hydroxylated β-Ga2O3(010), with 5.8 terminal OH and 5.8 bridging OH per nm², reaction O-H* + Ga(tBu)3 → O-Ga(tBu)2* + isobutane (first ligand exchange), 1.37 nm² cell / HSE06-D3(BJ)//r²SCAN+rVV10 (remark: not checked against measurements) / adsorption energy prior to reaction, negative for binding -1.12 eV / energy of the separated products relative to the separated reactants -2.13 eV / energy of the separated products relative to the separated reactants, at the best site found -2.42 eV / E(adsorbed products) − E(separated reactants), before desorption -2.47 eV / product desorption energy 0.34 eV
HfO2 (Pca21), C on O's site next to Si on Hf's site, charge -2, at a 4-fold site of O, C1 symmetry, local vibrational mode: the 2nd highest of 2 / DFT-r2SCAN (remark: may lie within the host's longitudinal optical band) / fraction of the mode's kinetic energy on one O atom 1.69 Å from the defect Si atom 0.56 / KE(defect Si)/KE(mode) 0.15 / KE(defect C)/KE(mode) 0.04
amorphous In-Ga-Zn oxide (In:Ga:Zn = 1:2:1), Ga atom (bonded to 5 O at 1.92 to 2.04 Å), defect-free, quenched sample 8 / HSE06 on r²SCAN geometries (remark: such values missed their lab check; a learned potential made the glass) / ⁷¹Ga quadrupolar coupling constant C_Q 21.0 MHz
amorphous InGaZnO4 surface model (OH coverage = 6.9 nm⁻²), band of the bend of OH bonded to two Zn (mixed with the bend of OH bonded to Ga; the higher in wavenumber of 2 such; one mode per cell) at the reacting site before the step O-SiH3* + H2O → O-SiH2(OH)* + H2 (earlier: SiH3(NiPr2) binds at O-H and loses NiPr2 as HNiPr2), supercell cross-section 1.2 nm² / DFT-PBEsol (remark: not checked against measurements; one small patch, and a learned potential made the glass) / out-of-plane IR intensity per cell 1.4 km/mol
moly disilicide (I4/mmm, No. 139), decohesion at a (001) layer of interstitial boron atoms, C11b structure, 2.44 B per nm² or 1 per 4 primitive cells of the plane, charge-neutral cell, cleaved between atomic planes 1.33 Å apart, Si-terminated on both sides / RPBE on rescaled r²SCAN geometries (remark: not checked against measurements) / change in the work of rigid separation from the pure host value, per boron atom -1.68 eV / critical stress σ_c for rigid cleavage, estimated at the r²SCAN peak-stress opening 29.3 GPa / relative change in peak traction compared with the pure crystal, estimated at the r2SCAN peak opening -8.9 %
the reaction Cu(CF2C(O)CHC(CF3)O)* → Cu* + CF2C(O)CHC(CF3)O* on Al/Cu-terminated η2-CuAl(001) (axes b < c < a) / rev-vdW-DF2 (remark: this method missed its lab check; DFT didn't follow the whole path) / forward activation barrier from the adsorbed reactant 0.54 eV
InCp adsorbed on bare wurtzite ZnO(10-10), molecular adsorption, coverage 0.75 nm⁻² / r²SCAN+rVV10 (remark: partly dissociated, with a bond stretched by over 18%) / largest In-C bond length change upon adsorption 1.295 Å
clean AlN(10-10), Si atom (in Cl2HSi; bonded to H and 2 Cl, and to N of the surface) of reacted SiHCl3 (split into Cl2HSi (on Al and N) and Cl (on Al)), surface concentration Γ = 1.08 nm⁻² / r²SCAN+rVV10 (remark: other products may be lower) / bond length d(Si-H) 1.46 Å / length of the shortest silicon–chlorine bond 2.04 Å / maximum Si–Cl bond length 2.24 Å / Si–N(surf) bond length 1.72 Å / Δz above the uppermost heavy atom of the adsorbate-free surface 1.9 Å
amorphous InGaZnO_x (In/Ga/Zn molar ratio 2/1/2), Zn atom (bonded to 4 O; 3.78 Å from the defect) at interstitial H (charge -1; as a hydroxyl; nearest metals Zn at 2.4 Å, In at 2.5 Å, Zn at 2.6 Å, Zn at 3.0 Å and In at 3.0 Å) / DFT-r2SCAN (remark: such values missed their lab check; a learned potential made the glass; it may ionize in a larger cell; metals trap two of the electrons, and in HSE06 such forms are almost never as stable as charge +1; includes a lasting rearrangement of the glass) / ⁶⁷Zn NQCC (C_Q) -19.7 MHz / quadrupole asymmetry parameter η 0.41
ZnTe (F-43m), Si on Te's site, charge -2, no free-carrier scattering / HSE06 (partly with r²SCAN force constants) + T-matrix and Boltzmann transport (remark: the same calculation in r2SCAN missed its lab check on dopants that give free carriers; the defect's scattering is probably a little low; the change in the bonds probably reaches beyond the atoms calculated) / lattice heat conductivity for 1 × 10¹⁷ defects per cubic centimetre at room temperature 17.9 W/m·K / lattice thermal conductivity at room temperature for a defect concentration of 1 × 10¹⁸ cm⁻³ 17.9 W/m·K / κ_L at room temperature with 1 × 10¹⁹ defects/cm³ 17.2 W/m·K / κ_L at room temperature with 1 × 10²⁰ defects/cm³ 13.5 W/m·K / lattice thermal conductivity at room temperature for a defect concentration of 1 × 10²¹ cm⁻³ 6.26 W/m·K
bare Ta(110) substrate, ordered monolayer of the carboxylic acid C7HF5O2 (R-COOH → RCOO* + ½ H2, R = pentafluorophenyl), grafting density 3.72 molecules/nm², 2 per simulation cell / rev-vdW-DF2 (remark: this kind of calculation missed its lab check; such tilts were far too large; a carboxylate has bent over, and binds through its carbon too) / average inclination of the tails to the substrate normal 14.5 degrees
h-boron nitride, defect pair of a Be-on-B substitution and a Si-on-B substitution, at the measured lattice, charge -1, spin 1/2, about C1 symmetry, nucleus: N with 3 B at 1.44 to 1.45 Å, 3.78 Å from the atom with the most spin / DFT-HSE06 (remark: this charge is never the stable one) / net p-electron spin within the atom's projector augmented-wave sphere 0.004 electrons
amorphous oxide of In and Zn in the atomic ratio 1:2, In atom (with a share of the trapped electrons; neighbours O at 2.15, 2.16, 2.21, 2.34 and 2.35 Å; nearest metal In at 2.86 Å; 2.86 Å from the defect) at interstitial H (charge -1; as a hydroxyl; nearest metals Zn at 2.2 Å, Zn at 2.2 Å, Zn at 2.6 Å, In at 2.7 Å and In at 2.9 Å) / DFT-r2SCAN (remark: a learned potential made the glass; it may ionize in a larger cell; metals trap two of the electrons, and in HSE06 such forms are almost never as stable as charge +1) / excess s-electron population in the atomic sphere over that of the same atom in the absence of the defect 0.06
gaseous GeMe3, name: trimethylgermanium / binary-encounter-Bethe (BEB) theory on G0W0 levels//ωB97X-D3(BJ) (remark: not checked against measurements) / electron energy at the ionization cross section maximum 65 eV
amorphous oxide of Ga and Zn in the atomic ratio 5:1, O atom (bonded to 3 Ga; 3.44 Å from the defect) at an O vacancy (charge +2; the missing O was bonded to 2 Ga and 1 Zn; nearest metals Ga at 1.8 Å, Zn at 2.4 Å, Ga at 2.5 Å, Ga at 3.2 Å and Ga at 3.5 Å) / DFT-r2SCAN (remark: not checked against measurements; a learned potential made the glass; without the cell's charged background, about 0.2 eV higher per unit of positive charge; with the core hole its sign may differ) / O 1s binding energy shift in the initial-state approximation, relative to the O mean in the pristine film 0.28 eV / ΔE_B(O 1s, initial state) with respect to the same site in the defect-free cell -0.02 eV
SiF3CH3(ads) → SiF2CH3(ads) + F(ads) on C54-TiSi2(131) (Si/Ti termination, a < b < c) / optB88-vdW//rev-vdW-DF2 (remark: not checked against measurements) / ΔE_rxn (species adsorbed separately) -0.98 eV
non-crystalline Zn2SiO4, reaction Si-O + HCl → Si-Cl + H-O of one molecule with one Si-O bond, for cleavage of an individual 1.61 Å Si–O bond chosen for a low-lying transition state, target Si bearing 4 O, departing O shared by 1 Si and 2 Zn at 100° and 163° to that bond / r²SCAN on r²SCAN+rVV10 geometries (remark: the same calculation in r2SCAN+rVV10 missed its lab check on reaction energies; a learned potential made the glass; other bonds change too; the search is unsure in glasses with a metal; the molecule splits at another bond first) / overall reaction energy from the free gas molecule and guest-free glass to the product (negative if downhill) 1.05 eV
magnesium monoxide (Fm-3m, No. 225), defect pair of a Sc-on-Mg substitution and a missing O atom, charge 0, spin 1/2, about C2v symmetry, nucleus: Mg with 5 O at 2.07 to 2.14 Å, 2.93 Å from the atom with the most spin, mean of 2 alike / r²SCAN on HSE06 geometries / ²⁵Mg quadrupolar coupling constant C_Q -3.83 MHz / atomic spin population (Voronoi partitioning) 0.091 electrons
molybdenum monophosphide (P-6m2, No. 187), Li-on-Mo substitution / RPBE on r²SCAN geometries (remark: not checked against measurements) / dissolution energy of Li with elemental bulk Li and Mo as reference states 1.03 eV
α-cristobalite SiO2(101) with 4.9 single silanols per nm², band of the O-H stretch of hydrogen-bonded OH bonded to Hf and Si (one mode per cell) at the reacting site after the step O-HfI3* + H → O-HfI2* + HI (earlier: HfI4 binds at O-H and loses I as HI), 1.6 nm² cell / rev-vdW-DF2 (remark: not checked against measurements; the product may have lower forms) / out-of-plane IR intensity per cell 1.8 km/mol
ScF3(100) at its sixfold site, reaction Sc* + 3 F* + HCOOH(g) → Sc vacancy + ScF2(HCOO)(g) + HF(g) at a top Sc atom (originally bonded to 6 F), 1.62 nm² cell / r²SCAN+rVV10 (remark: this method missed its lab check on which materials etch; includes a rearrangement of the surface; the vacancy's form may be peculiar to r2SCAN+rVV10) / overall reaction energy per atom removed 4.19 eV
Ti substituting for one Ru atom at a depth of 0.3 Å in Ru(10-11) / rev-vdW-DF2 / vertical offset of Ti above the highest atoms of the clean substrate -0.14 Å / off-centre displacement of the titanium atom 0.23 Å / shortest Ti–Ru distance 2.54 Å / QTAIM charge of Ti 1.22 e / maximum atomic displacement d_max in the host 0.07 Å
adsorbate-free Mo(110), band of the antisymmetric deformation of CH3 bonded to Al and Mo (the lower in wavenumber of 2 such; one mode per cell) at the reacting site after the step AlMe3 → AlMe2* + Me*, supercell cross-section 1.1 nm² / DFT-PBEsol (remark: such values missed their lab check in r2SCAN+rVV10; the product may have lower forms) / ω_harm 1228 cm^-1
otherwise H-covered Ge(110), reaction Si2Cl6(g) → Si2Cl5* + Cl* (dissociative adsorption) at two bonded surface atoms (bare Ge and bare Ge), 1.36 nm² cell / HSE06-D3(BJ)//r²SCAN+rVV10 (remark: r2SCAN+rVV10 missed its lab check on barriers) / forward reaction barrier from the adsorbed state 0.53 eV / ΔE‡ measured from the infinitely separated reactants -0.13 eV / reverse barrier height E_b,rev 1.66 eV / effective energy barrier (largest climb from any state to any later state on the path) 0.53 eV
tetraboron carbide (Cm, No. 8), K interstitial / r²SCAN with HSE06 band edges (remark: a lower state may be missing; the carriers may be the host's own) / E_ZPL (hole capture, initial charge 0) 2.60 eV / lattice reorganization energy λ (h⁺ capture, initial q = 0) 0.34 eV / average phonon energy for hole capture in charge state 0 75 meV / lower bound to the Huang-Rhys S factor for hole capture at a centre in charge state 0 4.5 / classical hole capture barrier from the configuration coordinate diagram (initial charge 0) 3.77 eV / 300 K emission peak width (FWHM) for capture of a VBM hole by the 0 charge state 0.40 eV
the aqueous cleavage of the Ge-N bond of GeF3-NH2 (a cluster model of the oxidised surface of a nitride of Ge) by F⁻, 3 further explicit waters, etchant at 1 mol/L, associative path / ωB97M-V/SMD//B3LYP-D4 (remark: this method missed its lab check; no saddle was found, so a constrained structure stands in for it) / ΔG of TS1 for Ge-O bond formation at 25 °C with respect to the separate reactants 28.1 kJ/mol
the gas-phase protolysis Ru(OH)2F3 + H2O → Ru(OH)3F2 + HF / r²SCAN-D4//ωB97X-D3(BJ) (remark: the same calculation in ωB97M-V missed its lab check on transition metals' reaction enthalpies) / enthalpy change from reactants to products at 298 K -20.6 kJ/mol
Rh growth on Rh(100) by thermal ALD with the Rh(cod)(acac)–O2–H2 pulsing sequence, doses: 10 Pa for 2 s then 100 Pa for 10 s then 100 Pa for 10 s, with 5 s purges, acac: acetylacetonate, cod: 1,5-cyclooctadiene / a mean-field microkinetic model on rev-vdW-DF2 (worse than guessing on published processes) (remark: this model missed its lab check; the model has no sink for the precursor's carbon, so any that stays limits growth; saturation is unsure, as dense layers rebuild the surface; self-limited growth) / net number of Rh atoms deposited per unit area per cycle at 200 °C 1.3 atoms/nm² / net number of Rh atoms deposited per unit area per cycle at 300 °C 1.1 atoms/nm² / net number of Rh atoms deposited per unit area per cycle at 400 °C 1.0 atoms/nm²
Ni_6 cluster on β-Si3N4(10-10) with 4.5 NH2 and 4.5 NH groups per nm², lowest-energy structure found, unreacted with the surface / rev-vdW-DF2 (remark: the same calculation in r2SCAN+rVV10 missed its lab check; may include a change of the surface itself; an atom lies within the surface) / energy gain per atom on clustering of isolated adatoms (positive if clustering is favourable) 1.15 eV
SiO2/4H-SiC(1-100), O atom (bonded to 3 Si at 1.83 to 1.85 Å; 4.0 Å from the defect's centre; 1.3 Å into the 4H-SiC from the interface) at interstitial C (charge +2; 1.6 Å into the amorphous SiO2 from the interface) in a stack / r²SCAN ΔSCF on HSE06 geometries (remark: atoms' shifts narrowly missed their lab check; one small model of the interface; includes a wider rearrangement of the stack; atoms move off their sites; includes this model's interface dipole) / O 1s binding energy shift relative to the average inside the defect-free amorphous SiO2 1.84 eV
[Co(C2H3O2)2(H2O)4]⁺(aq), octahedral, singlet, ligand bound by 2 carboxyl O; ligand, in any protonation state: acetate / ωB97M-V/SMD//B3LYP-D4 with no outer waters / lowest Co–O(carboxyl) Wiberg bond index 0.41 / highest Co–O(carboxyl) Wiberg bond order 0.44 / smallest Co–O(water) Wiberg bond index (WBI) 0.29 / maximum cobalt–water bond order (Wiberg) 0.39
Cr(CO)3(N2)⁻ formation through loss of neutral CO in DEA to gaseous Cr(CO)4(N2) / PBE0-D3(BJ)//ωB97X-D3(BJ) (remark: not checked against measurements; the double hybrid and the other functionals disagree) / thermodynamic energy threshold E_thr at 0 K 0.05 eV